{"compound": "Pb2STe", "space_group": "R-3m", "system": "-0.5% biaxial strain in the (11-20) plane", "method": "PBEsol", "strain energy Es [meV per atom]": 0.451, "average in-plane stress (σxx + σyy)/2 (tensile > 0) [GPa]": -0.484}
{"compound": "In5GaSe6", "system": "sheet, +0.75% biaxial strain in its plane", "method": "r2SCAN", "strain energy Es [meV per atom]": 0.856, "average in-plane stress (tensile positive) [N/m]": 0.574}
{"compound": "monoclinic ZrO2", "space_group": "P21/c", "system": "-1% biaxial strain in the (001) plane", "method": "PET-OMat-S (machine-learned potential)", "strain energy Es [meV per atom]": 2.621, "average in-plane stress (σxx + σyy)/2 (tensile > 0) [GPa]": -3.550}
{"compound": "Te", "space_group": "Pm-3m", "system": "[100]–[001] shear strain: +1.12%", "method": "PET-OMat-S (machine-learned potential)", "strain energy Es [meV per atom]": 0.100, "shearing stress (τ) [GPa]": 0.102}